compound & case & theory & E_vac − E_F [eV] \\
\hline
2H-LaBr2 & nanosheet, number of layers: 3 & DFT (LDA) & 4.31 \\